Task: estimate the DFT-r2SCAN result for Al2 La8 Pd1 (space group C2/m).
Answer: G 14.2 GPa, tensile modulus 37.8 GPa, transverse contraction ratio 0.33, ρ$_{calc}$ 6.19 g cm⁻³, bulk modulus 36.0 GPa and universal elastic anisotropy index 1.7

Q: What does r2SCAN shifted to the HSE06 gap give for Ag1 Ga1 O1 S1 (space group P2$_{1}$/c)?
A: The refractive index in the long-wavelength limit is 2.30, the high-frequency dielectric constant is 5.27, the optical constant n at 589 nm is 2.48, the birefringence Δn at long wavelengths is 0.165, the birefringence at 589 nm is 0.205 and the threshold energy for direct absorption of 1 per micrometer is 2.37 eV.

Q: What does DFT-r2SCAN give for Co1 Pt3 (space group Pmmm)?
A: The NN Pt–Pt separation is 2.64 Å and the shortest Co–Pt distance is 2.70 Å.

Q: What does DFT-r2SCAN give for Al2 Na2 S6 Sn1 (space group C2/m)?
A: The hole effective mass along a is 0.41 m_0, the m*$_{h}$,b is 0.61 m_0 and the m$_{h}$* (⊥ ab plane) is 24 m_0.